First-principles data

Q: What does PBEsol give for Mg on Ir's site at the 1/2⟨110⟩ 60° dislocation in Ir in Fm3̄m, no. 225 (Burgers vector b = 1/2⟨110⟩, ξ = ⟨110⟩, glide on (111), linear defect density of 1 per 8.1 Å)?
A: The lowest-energy site to core center distance is 3.6 Å.

Task: estimate the r²SCAN result for interstitial C at the Si core of the Lomer edge dislocation in SiC in F-43m (Burgers vector 1/2⟨110⟩, line along ⟨110⟩, glide plane (001), core structure: 5/7 ring, one defect per 12.3 Å of line) (remark: the crystal between the cell's cores is strongly sheared).
Answer: distance of the lowest-energy site from the dislocation core centre, charge state +1 0.7 Å and percentage excess in Voronoi volume, in the pristine core, at its preferred site in charge state +1 15.2 %